Relaxed structures from a DFT study of the aqueous equilibrium [Bi(SO4)(H2O)6]⁺ + SO4²⁻ ⇌ [Bi(SO4)2(H2O)6]⁻; ligand, in any protonation state: sulfate

They can include metastable forms and fragments. Learned potentials proposed many of the starting structures.

A dissolved species (1 Bi, 12 H, 14 O and 2 S atoms, charge -1, singlet), relaxed in B3LYP-D4 in a continuum of water:
29
pbc="F F F"
Bi 0.066 -0.226 0.606
O -2.046 0.987 0.503
S -2.72 1.658 -0.682
O -1.789 2.699 -1.196
O -3.985 2.244 -0.238
O -2.937 0.617 -1.722
O 1.901 -0.922 -0.888
S 2.054 -0.71 -2.384
O 2.023 0.757 -2.632
O 0.891 -1.36 -3.048
O 3.319 -1.301 -2.823
O 0.631 1.77 -0.608
O -0.167 1.427 2.599
O -1.826 -1.41 1.952
O 2.438 0.221 1.607
O -1.074 -1.22 -1.263
O 0.787 -2.721 0.928
H -1.63 -1.486 2.9
H -0.434 -1.312 -2.024
H 1.159 -2.901 1.806
H -0.209 2.217 -0.91
H 0.56 2.07 2.612
H 2.971 -0.203 0.911
H 2.614 -0.289 2.414
H 1.15 1.519 -1.424
H -1.803 -0.603 -1.555
H 1.548 -2.715 0.32
H -0.957 1.937 2.351
H -2.532 -0.743 1.886

A dissolved species (1 Bi, 10 H, 13 O and 2 S atoms, charge -1, singlet), relaxed in B3LYP-D4 in a continuum of water:
26
pbc="F F F"
Bi -0.04 0.281 -0.03
O -0.971 -1.728 -0.901
S -0.699 -3.114 -0.325
O -1.319 -3.162 1.021
O -1.256 -4.117 -1.229
O 0.783 -3.246 -0.205
O -1.719 2.107 -0.184
S -1.696 2.267 -1.691
O -1.021 0.984 -2.153
O -0.835 3.411 -2.047
O -3.041 2.381 -2.237
O 1.322 -1.238 1.564
O 1.444 2.247 -0.887
O -1.743 -0.542 1.607
O 0.432 1.662 2.132
O 1.71 -0.879 -1.495
H 2.244 -0.934 1.581
H 1.336 -2.096 1.072
H 1.796 2.748 -0.134
H 0.821 2.862 -1.34
H -1.493 -0.306 2.516
H -1.685 -1.533 1.555
H 0.015 2.535 2.047
H 1.38 1.847 2.233
H 2.616 -0.621 -1.255
H 1.62 -1.817 -1.215

A dissolved species (1 Bi, 8 H, 12 O and 2 S atoms, charge -1, singlet), relaxed in B3LYP-D4 in a continuum of water:
23
pbc="F F F"
Bi -0.291 0.022 0.518
O 1.799 0.01 1.653
S 1.779 -1.413 2.207
O 0.641 -2.037 1.414
O 1.422 -1.367 3.632
O 3.039 -2.092 1.953
O 1.099 -0.253 -1.254
S 0.874 0.325 -2.668
O -0.496 -0.081 -3.076
O 1.9 -0.235 -3.536
O 0.963 1.795 -2.55
O 0.589 2.309 0.089
O -1.989 1.193 -1.129
O -1.303 -1.814 -0.971
O -0.825 0.313 3.125
H 0.761 2.323 -0.889
H -0.092 2.984 0.247
H -2.869 0.813 -0.976
H -1.705 0.838 -2.003
H -1.175 -1.438 -1.87
H -2.265 -1.883 -0.857
H -0.166 -0.25 3.589
H -1.69 -0.062 3.353

A dissolved species (1 Bi, 12 H, 14 O and 2 S atoms, charge -1, singlet), relaxed in B3LYP-D4 in a continuum of water:
29
pbc="F F F"
Bi 0.151 -0.187 0.573
O -2.007 1.039 0.463
S -2.692 1.664 -0.74
O -1.765 2.684 -1.301
O -3.955 2.267 -0.312
O -2.915 0.582 -1.736
O 1.927 -0.924 -0.907
S 2.067 -0.764 -2.413
O 2.051 0.693 -2.711
O 0.893 -1.423 -3.044
O 3.322 -1.385 -2.837
O 0.659 1.77 -0.719
O -0.154 1.666 2.413
O -1.793 -1.321 1.923
O 2.487 0.313 1.591
O -1.038 -1.226 -1.232
O 0.844 -2.647 1.054
H -1.635 -1.326 2.881
H -0.417 -1.344 -2.005
H 1.631 -2.743 0.491
H -0.189 2.204 -1.022
H -1.069 1.897 2.168
H 3.089 -0.148 0.981
H 2.628 -0.106 2.456
H 1.172 1.5 -1.532
H -1.776 -0.62 -1.529
H 1.158 -2.789 1.962
H -0.212 1.301 3.311
H -2.462 -0.628 1.776

A dissolved species with 12 outer waters (1 Bi, 36 H, 26 O and 2 S atoms, charge -1, singlet), relaxed in B3LYP-D4 in a continuum of water:
65
pbc="F F F"
Bi -0.093 -0.154 0.307
O -2.221 0.913 0.117
S -2.952 1.706 -0.925
O -2.206 2.969 -1.154
O -4.309 1.965 -0.403
O -3.005 0.909 -2.175
O 1.541 -0.662 -1.391
S 1.691 -0.517 -2.872
O 1.374 0.898 -3.239
O 0.714 -1.42 -3.531
O 3.078 -0.849 -3.226
O 0.383 1.955 -0.929
O -0.073 1.617 2.112
O -1.8 -1.211 1.909
O 2.375 -0.068 1.251
O -1.337 -1.185 -1.649
O 0.601 -2.566 0.984
H -1.481 -0.965 2.807
H -0.731 -1.326 -2.415
H 0.905 -2.444 1.913
H -0.447 2.462 -1.086
H 0.831 2.025 2.17
H 2.995 -0.495 0.616
H 2.322 -0.655 2.041
H 0.742 1.72 -1.819
H -2.016 -0.531 -1.947
H 1.4 -2.92 0.5
H -0.692 2.378 1.913
H -2.696 -0.803 1.827
O 3.436 2.629 -3.92
H 4.237 2.087 -3.977
H 2.727 1.991 -3.679
O -4.294 3.323 2.059
H -4.451 2.637 2.726
H -4.39 2.856 1.199
O 1.656 -1.674 3.366
H 2.157 -2.118 4.065
H 0.934 -1.165 3.81
O -1.587 3.759 1.535
H -1.699 3.654 0.567
H -2.506 3.658 1.875
O -4.389 -0.146 1.804
H -5.084 -0.794 1.614
H -4.43 0.492 1.067
O 4.191 -1.271 -0.595
H 3.954 -1.047 -1.52
H 5.159 -1.253 -0.554
O -0.486 -0.175 4.102
H -0.36 0.624 3.532
H -0.796 0.138 4.964
O 0.891 -4.019 -2.445
H 0.828 -3.15 -2.897
H 0.104 -4.037 -1.855
O -1.193 1.517 -4.271
H -1.809 1.33 -3.534
H -0.311 1.272 -3.925
O 2.491 2.506 2.076
H 2.675 1.586 1.77
H 2.926 2.582 2.938
O 2.674 -3.627 -0.351
H 2.165 -3.759 -1.186
H 3.268 -2.861 -0.505
O -1.297 -3.81 -0.633
H -1.566 -2.956 -1.028
H -0.717 -3.523 0.104
